DFT results

Task: estimate the rev-vdW-DF2 result for a single chlorine atom on the clean, distorted (100) face of cubic TaN (remark: not checked against measurements; a soft, vacancy-free slab, unlike the real crystal).
Answer: E_ads (vs. isolated atom, negative = bound) -4.344 eV